Simulation summary

We ran OFR2 on BaPbCu2Te4 [#74] (remark: doubtful: it includes the strain energy of another functional's geometry) and found that its ΔE_mix vs. P4/nmm BaCuTe2 and P4/nmm PbCuTe2 is -7.028 meV per atom.